First-principles data

According to r²SCAN, hexagonal RbGaPH (space group P63mc) has a theoretical band gap of 2.21 eV.
According to HSE12, 4H-zinc sulfide (space group P63mc) (+0.8% axial strain in the [0001] direction) has a theoretical band gap of 3.77 eV. Measurements on unstrained ZnS (4H, P63mc) find a band gap of 3.85 eV.
According to r²SCAN, Lu2BiAsO8 (space group C2) (-2.4% biaxial strain in the (001) plane) has a theoretical band gap of 2.02 eV.
According to HSE06, trigonal Ca2Au2PSb (space group P3m1) (at p = 1 GPa) has a theoretical band gap of 0.00 eV.
At the r2SCAN+D3(BJ) level, rhombohedral HgPbCl6 (space group R-3) (at the lattice parameters of HgSnCl6) shows a theoretical band gap of 0.96 eV.
At the HISS level, hexagonal Cd5Ag (space group P-6m2) (at the lattice parameters of Au5Ag) shows a theoretical band gap of 0.00 eV.
At the SCAN+rVV10 level, monoclinic Te2P2Se (space group C2/m) shows a theoretical band gap of 0.33 eV.
At the LDA level, L12 ZrPt3 (space group Pm-3m) (+1.5% biaxial strain in the (001) plane) shows a theoretical band gap of 0.00 eV.